Calculated properties

cubic W in #229, Mg on W's site at the 1/2⟨111⟩ 71° mixed dislocation, 1/2⟨111⟩(110) slip system, dislocation line along ⟨111⟩, one defect every 8.2 Å along the dislocation by PBEsol => nearest-neighbor distance of Mg at the dislocation core 2.74 angstrom, Löwdin atomic charge of Mg at the dislocation core 1.16 e, distance r from the core center, most stable site 2.4 angstrom, Voronoi excess volume of its most favourable core site before segregation 13.0 %